{"compound": "R-stacked WS2(top)/MoS2(bottom) bilayer in the AbA CaC registry", "system": "sites lettered from the bottom, anions in capitals, strained to a common lattice, in an applied vertical field D/ε0, positive upward, atoms held fixed, steps are vacuum above minus below, without the applied field's own drop", "method": "r²SCAN+rVV10", "remark": "not checked against measurements", "dipole potential step at E_ext = -2 V/nm [mV]": -1954.4, "dipole potential step at E_ext = -1 V/nm [mV]": -934.5, "dipole potential step at E_ext = -0.4 V/nm [mV]": -322.5, "dipole potential step at E_ext = 0 V/nm [mV]": 85.5, "dipole potential step at E_ext = 0.4 V/nm [mV]": 493.4, "dipole potential step at E_ext = 1 V/nm [mV]": 1105.7}
{"compound": "the reaction ScCp2Cl* + AlH(CH3)2* → ScCp2* + AlH(CH3)2Cl* on Al/Sc-terminated Al3Sc(111)", "method": "optB88-vdW//rev-vdW-DF2", "remark": "the same calculation in rev-vdW-DF2 missed its lab check; the path may rise further; only an estimate, as no saddle converged; further bonds break past the saddle", "Ea relative to separately adsorbed reactants [eV]": 0.68}
{"compound": "ligand redistribution MoO2I2(g) + Al(CH3)3(g) → MoO2(CH3)I(g) + Al(CH3)2I(g)", "method": "ωB97X-D3(BJ)", "molar activation entropy from infinitely separated reactants along the singlet reaction path at 1 bar and 298 K [J/(mol K)]": -190.9, "ΔZPE‡ (singlet, relative to separated reactants) [kJ/mol]": 5.7}
{"compound": "MoP", "space_group": "P-6m2", "system": "H interstitial migration", "method": "r²SCAN+rVV10 on rescaled r²SCAN geometries", "remark": "not checked against measurements", "classical migration barrier in the [001] direction (no zero-point correction) [eV]": 1.44, "diffusion barrier along [001] with r2SCAN zero-point correction [eV]": 1.35}
{"compound": "Hf(HI)N(ads) on HfN(100) with Hf/N termination", "method": "rev-vdW-DF2", "remark": "the program warned about an electronic state; some starts fell apart, so it may be short-lived", "d(Hf_ads–N_surf), shortest [Å]": 2.13, "shortest bond between an Hf atom of the adsorbate and an Hf atom of the surface [Å]": 2.99, "d(N_ads–Hf_surf), shortest [Å]": 1.99, "Hf–I bond length in the adsorbate [Å]": 2.92, "I–H bond length in the adsorbate [Å]": 1.82, "Hf–N bond length in the adsorbate [Å]": 1.88}
{"compound": "gas-phase dissociative electron attachment e⁻ + BF3(SMe2) → BF3⁻ + Me2S", "method": "r²SCAN-D4//ωB97X-D3(BJ)", "remark": "not checked against measurements", "thermochemical threshold at 0 K [eV]": 0.89}
{"compound": "a-SiO2 (4.1 OH/nm²)", "system": "(cyclopentadienyl)trimethoxohafnium adsorbed, surface cell area 1.45 nm²", "method": "r²SCAN+rVV10", "remark": "not checked against measurements; one patch of a glass that a learned potential made; the slab has a lower form", "molecular ΔE_ads (negative for binding) [eV]": -1.45}
{"compound": "Ta(NtBu)(NEt2)3 adsorbed on a free sheet of graphene", "system": "molecularly adsorbed at 0.68 per nm²", "method": "RPBE-D3//r²SCAN+rVV10", "remark": "not checked against measurements", "E_ads (negative for stable adsorption) [eV]": -0.96}
{"compound": "gas-phase dissociative ionization e⁻ + ZnPh → Zn + Ph⁺ + 2 e⁻", "method": "B2GP-PLYP-D3(BJ)//ωB97X-D3(BJ)", "remark": "not checked against measurements", "thermochemical threshold at 0 K [eV]": 9.28}
{"compound": "polar orthorhombic (Pca21) HfO2 with Ce on 6.25% of the cation sites", "system": "Hf30Ce2O64 SQS supercell, one configuration, matched to the polar phase's (111) plane at -3% biaxial strain, own lowest-energy orientation", "method": "r²SCAN+rVV10", "effective coordination number of Ce": 6.7, "average bond distance of Ce to its bonded neighbors [Å]": 2.242, "effective coordination number of Hf": 6.8, "average bond distance of Hf to its bonded neighbors [Å]": 2.111, "effective coordination number of O": 3.4, "average bond distance of O to its bonded neighbors [Å]": 2.116}
{"compound": "Ca-doped layered hexagonal ZnO (33.3% of cation sites, layers held flat)", "system": "cell and ions relaxed to zero stress, single Zn32Ca16O48 SQS cell", "method": "LDA", "remark": "not checked against measurements", "unit-cell edge length a [Å]": 3.535, "c-axis lattice parameter [Å]": 4.530}
{"compound": "polar orthorhombic (Pca21) HfO2", "system": "(111) film at -1% biaxial strain, single domain, axis 1 the long one and 3 along the polarization as counted from fluorite", "method": "PBEsol", "remark": "not checked against measurements", "elastic tensor component C11 [GPa]": 421, "elastic tensor component C22 [GPa]": 408, "elastic tensor component C33 [GPa]": 393, "elastic tensor component C23 [GPa]": 138, "elastic tensor component C13 [GPa]": 132, "elastic tensor component C12 [GPa]": 170}